We ran HSE06+D3(BJ) on a sheet of Hf3TiS3Se5 (Pm) (1 layer) and found that its electron effective mass is 0.40 m₀.
We ran rev-vdW-DF2 on Ba<sub>3</sub>Sr<sub>3</sub>BiSb<sub>2</sub>Cl<sub>3</sub> (#8) (remark: doubtful) and found that its electron effective mass is 0.42 m₀.